Calculated properties

crystal & symmetry & case & functional & result \\
\hline
Ru & P6$_3$/mmc & ordered alloy with V substituting for 1 of 16 Ru atoms, cell formula Ru$_{15}$V, SG P$\bar{6}$m2, charge 0, tensile axis [0001], other σ$_{ij}$ = 0 & r2SCAN & strain perpendicular to both the pulling direction and [2$\bar{1}$$\bar{1}$0] at 10.5% axial extension -1.8 %; strain perpendicular to both the pulling direction and [2$\bar{1}$$\bar{1}$0] at 11.1% axial extension -1.9 %; strain perpendicular to both the pulling direction and [2$\bar{1}$$\bar{1}$0] at 12.5% axial extension -2.2 %; strain perpendicular to both the pulling direction and [2$\bar{1}$$\bar{1}$0] at 15% axial extension -2.8 % \\
Mo & Im$\bar{3}$m & ordered alloy formed by replacing 1 out of every 16 Mo atoms with Pb, Mo$_{15}$Pb cell in Pm-3m, no net charge, uniaxial-stress tension in [100], other stress components zero & r2SCAN & strain perpendicular to both the pulling direction and [010] at 1% axial extension -0.3 %; strain perpendicular to both the pulling direction and [010] at 2.5% axial extension -0.7 %; strain perpendicular to both the pulling direction and [010] at 5% axial extension -1.4 %; strain perpendicular to both the pulling direction and [010] at 7.5% axial extension -2.2 %; strain perpendicular to both the pulling direction and [010] at 10% axial extension -2.9 %; strain perpendicular to both the pulling direction and [010] at 12.5% axial extension -3.8 % \\